Q: What does rev-vdW-DF2 give for CH<sub>3</sub>C(CH<sub>3</sub>)N* → CH<sub>3</sub>C(CH<sub>2</sub>)N* + H*, Al/Cu-terminated θ-CuAl<sub>2</sub>(101) (remark: not checked against measurements)?
A: The reaction energy relative to isolated adsorbed species, without coadsorbate interactions is 0.32 eV.

Q: What does rev-vdW-DF2 give for the decomposition of chemisorbed or physisorbed AlHF to surface-bound AlF and H on Al/Ru-terminated RuAl(110) (remark: this method puts whole depositions too far uphill)?
A: The reaction energy relative to isolated adsorbed species, without coadsorbate interactions is 0.06 eV.

Task: estimate the rev-vdW-DF2 on r2SCAN+rVV10 geometries result for the reaction As-Se + H2 → As-H + H-Se of one molecule with one As-Se bond in glassy As<sub>2</sub>Se<sub>3</sub> (single typical site: bond length 2.45 Å, As under attack with 3 Se neighbors, departing Se with 2 As neighbors and a bond angle of 85°) (remark: the same calculation in r2SCAN+rVV10 missed its lab check on reaction energies; a learned potential made the glass).
Answer: energy change on reaction, starting from the free gas and the gas-free glass (negative when favoured) 0.44 eV

Q: What does r2SCAN on r2SCAN+rVV10 geometries give for the reaction Si-O + H2 → Si-H + H-O of one molecule with one Si-O bond in glassy Al<sub>2</sub>SiO<sub>5</sub> (at one typical 1.64 Å bond of the attacked SiO4 unit, leaving O shared by 1 Si and 2 Al, its other bonds at 128° and 132° to this one) (remark: the same calculation in r2SCAN+rVV10 missed its lab check on reaction energies; a learned potential made the glass; other bonds change too; the search is unsure in glasses with a metal)?
A: The energy change on reaction, starting from the free gas and the gas-free glass (negative when favoured) is 1.59 eV.